DFT results

Calculations on C4Te6 [P21/c] (at 4 GPa) with r²SCAN+D3(BJ) yield an average volume per atom of 23 Å3/atom.
Calculations on europium diselenide [#71] with MACE-MPA-0 (machine-learned potential) yield a ΔHf of -1.3 eV/atom.
With GGA-PBEsol, we obtain for AlO [Imm2] a transverse wave speed cT in a polycrystalline solid of 4.125 km/s and a Debye temperature from elastic wave velocities of 562.3 K.
Calculations on Zr4CoPdP2 [Pm] with PET-OMat-S (machine-learned potential) (remark: without LO-TO splitting) yield an ω_max(Γ) of 334 cm^-1.
Calculations on SrCaCu₂As₂ [#164] (ε = +1.5% along [0001], all other strain components zero) with HSE06 yield a computed lowest direct band-gap energy E_dir of 0.886 eV.
With HSE06, we obtain for PtSiS [#29] a computed lowest direct band-gap energy E_dir of 2.430 eV and a hole conductivity effective mass (directional harmonic mean) of 0.370 m₀.
Calculations on Mn6Te5S [R3] (-0.8% uniaxial strain along [11-20]) with HISS yield an average volume per atom of 24 Å3/atom.
Calculations on PbHg₂SeTe₂ [#156] with HSE06 yield a computed band gap of 0.4 eV.
Calculations on CePtPO [#129] with SevenNet-0 (machine-learned potential) yield a bulk modulus B of 113 GPa.
Calculations on V₃Mo₄ [#148] with OFR2 yield a DOS within ~0.4 eV of EF of 0.749 states/eV per atom.
With GGA-PBEsol, we obtain for Hg₃Bi₃Te₅Se [#8] a lowest Γ-point phonon frequency excluding acoustic modes (imaginary reported as negative) of 34.59 cm^-1.
Calculations on Mg₂PdAl [#123] (uniaxial strain ∥ [100]: -1.2%) with MACE-MPA-0 (machine-learned potential) yield an average volume per atom of 17 Å3/atom.
Calculations on HgTa2O6 [P42/mnm] with GGA-PBEsol yield a ρ_calc of 9.530 g/cc, an average nearest-neighbor distance ⟨dNN⟩ of 2.012 Å, a unit cell dimension a of 4.907 Å, a lattice parameter c of 9.532 Å and a ⟨dNN⟩ (Hg site, 6-fold coordination) of 2.361 Å.
With HSE06+D3(BJ), we obtain for Sn2ZrS4Se2 [C2/m] (remark: doubtful) a CBM effective mass of 0.87 m₀.
Calculations on MgBe2Zn2S5 [R3m] (-3% biaxial strain in the (10-10) plane, other dimensions held) with GGA-PBEsol yield a CBM effective mass of 0.42 m₀.
Calculations on Ta₄Se₃S₅ [#160] with r²SCAN+D3(BJ) yield a DOS within ~0.4 eV of EF of 0.449 states/eV per atom and an energy measured from that of the Cm ordering with an unlike-pair fraction of 58% of 1.985 meV atom⁻¹.
With rigid-ion Morse (force field), we obtain for zirconium(IV) oxide [#29] (+3% isotropic strain within the (010) plane) a strain energy of 29.68 meV atom⁻¹ and an average in-plane stress (tensile positive) of 10.87 GPa.
With r²SCAN, we obtain for RhCu4Al5 [C2/m] a Debye temperature from elastic wave velocities of 496.9 K.
With PBE0, we obtain for Ag₂InAsTe₄ [#82] a computed lowest direct band-gap energy E_dir of 2.012 eV.
Calculations on karrooite (magnesium dititanate) [#63] (-0.8% isotropic strain within the (010) plane) with GFN1-xTB (tight binding) yield a hole conductivity effective mass (directional harmonic mean) of 0.760 m₀, a strain energy of 0.925 meV atom⁻¹ and an average in-plane stress (tensile positive) of -1.873 GPa.
With SOGGA11, we obtain for Fe₇Pd₂ [#164] (constrained to the Fe₇Co₂ lattice) a DOS within ~0.2 eV of EF of 1.112 states/eV per atom, a spin polarisation in the vicinity of the Fermi level of -60.01 % and a highest spin magnetic moment among all atomic sites of 2.730 μB.
Calculations on Cd3ZnS3Te [P3m1] (-1% uniaxial strain along [11-20]) with N12 yield a strain energy of 0.375 meV atom⁻¹ and a σ (uniaxial, tension positive) of -0.435 GPa.
Calculations on Cu5Ir [Cmmm] with vdW-DF (remark: doubtful: it includes the strain energy of another functional's geometry) yield a ΔHf of 0.1 eV/atom.
Calculations on Ba2Zn2As2O [I4/mmm] with GGA-PBEsol yield a DOS within ~0.2 eV of EF of 0.252 states/eV per atom.
With LDA, we obtain for Cd₅Mg₂Te₇ [#160] (uniaxial strain ∥ [0001]: -2.4%) a computed lowest direct band-gap energy E_dir of 0.843 eV.
With MACE-MPA-0 (machine-learned potential), we obtain for Zn₃Hg₃S₄Te₂ [#156] a ΔHf of -0.3 eV/atom.
With GGA-PBEsol, we obtain for PbMn₂F₆ [#162] (opposite spins on successive (0001) layers) a computed band gap of 2.1 eV.
With HSE06, we obtain for Sc₈Te₃Se₉ [#5] (+4.5% (010) biaxial strain, out-of-plane dimension fixed) a computed band gap of 1.5 eV.
Calculations on Dy3Ag3Si2Ge [P-62m] with GGA-PBEsol yield a ρ_calc of 8.818 g/cc, an average nearest-neighbor distance ⟨dNN⟩ of 2.756 Å, a unit cell dimension a of 6.970 Å, a lattice parameter c of 4.207 Å and a ⟨dNN⟩ (Dy site, 15-fold coordination) of 3.245 Å.
Calculations on Hg₃Cd₅S₇Se [#156] (constrained to the Hg₃Zn₅S₇Se lattice) with B1WC yield a computed band gap of 1.4 eV.
Calculations on Ti₄O₅ [#87] (-1% isotropic strain within the (001) plane) with r²SCAN yield an average volume per atom of 10 Å3/atom.
With PBEsol+DMFT, we obtain for Sc₃CoCu₂ [#123] a max. long-lived d moment (PM state) of 0.297 μB, a maximum instantaneous local moment of a d shell of 1.434 μB and a mass enhancement m*/m of 1.228.